Simulation summary

formula, system, functional, remark, "log10 of the permeability in mol/(m s Pa) (dilute gas, 25 °C, median over 5 cells)", "log10 of the permeability in mol/(m s Pa) (dilute gas, 200 °C, median over 5 cells)", "log10 of the permeability in mol/(m s Pa) (dilute gas, 400 °C, median over 5 cells)", "log10 of the permeability in mol/(m s Pa) (dilute gas, 900 °C, median over 5 cells)"
standard-density a-SiO₂ network prepared by the bond-switch technique, one NO molecule, transition-state theory on rev-vdW-DF2 on r²SCAN+rVV10 geometries, "not checked against measurements; the glass is a bond-switching model; the search can miss sites where the gas takes an electron or reacts; uncertain by an order of magnitude or more; a real film may be far more permeable; in some cells one of the path's saddles is unconfirmed, so the barrier may be too low", -25.4, -21.8, -19.8, -17.8